First-principles data

Task: estimate the r²SCAN result for SrAl4 (space group I4/mmm).
Answer: electronic DOS in a window of about ±0.4 eV centered on the Fermi energy 0.252 states/eV per atom

Q: What does GGA-PBEsol give for ordered Sn0.5Si0.3Ge0.2 (space group No. 160)?
A: The ΔE_f is 0.16 eV/atom.

Task: estimate the r²SCAN+D3(BJ) result for an atomically thin sheet of ordered Sn0.5Ge0.5Bi2Se4 (space group No. 8) (2-layer slab).
Answer: energy of cleavage 0.36 J/m2

Q: What does PET-OMat-S (machine-learned potential) give for the (110) surface plane of chromatite (calcium chromate(VI)) (d_slab = 7.8 Å)?
A: The surface energy σ is 0.42 J/m2.

Q: What does WC give for the (10-10) surface of AgAl (space group P-3m1) (5.1 Å film) (remark: doubtful: it includes the strain energy of another functional's geometry)?
A: The surface energy σ is 0.94 J/m2.

Q: What does r²SCAN+rVV10 give for an atomically thin sheet of WSSe (space group No. 164) (5-layer slab) (remark: doubtful)?
A: The ionization potential (IP) is 4.68 eV.

Q: What does HSEsol give for Cd2ZnS3 (space group I-4m2)?
A: The theoretical energy band gap is 2.20 eV.

Task: estimate the PBE+D3(BJ) result for neutral V(Te) (site 2 of 3) in ordered Sb2Se0.5Te2.5 (space group No. 2) (30-atom host supercell, chemical potentials taken from the elemental phases).
Answer: formation energy E_f 1.46 eV